Si incorporated on the Hf sublattice paired with Si incorporated on the Hf sublattice in monoclinic hafnium(IV) oxide (#14) (M_tot = 0 μ_B at q = -2, M_tot = 1 μ_B at q = -3, metastable state at q = -2) was studied in DD-r2SCAN (remark: a lower electronic state was found; one charge is never the lowest (negative U); the pair isn't bound at some charges; other motions may carry the capture; one vibration describes it poorly; the host also self-traps holes; from an extrapolated curve; such barriers missed their lab check, and real ones can be far lower), where its non-radiative hole-capture barrier by Marcus theory, starting from charge state -3 equals 0.98 eV.